Computed values

CH3Br on Mo(110) by detailed balance with unit sticking on RPBE//rev-vdW-DF2 (remark: the same calculation in rev-vdW-DF2 missed its lab check on binding energies) → log10 k_des (s⁻¹) at 200 °C 13.2, log10 k_des (s⁻¹) at 300 °C 13.5, log10 k_des (s⁻¹) at 400 °C 13.6
HEtCp molecule adsorbed on the (0001) surface of ruthenium, EtCpH: 1-ethylcyclopentadiene by detailed balance with unit sticking on optB88-vdW//rev-vdW-DF2 (remark: the same calculation in rev-vdW-DF2 missed its lab check on binding energies) → log10 k_des (s⁻¹) at 200 °C -6.0, log10 k_des (s⁻¹) at 300 °C -1.7, log10 k_des (s⁻¹) at 400 °C 1.3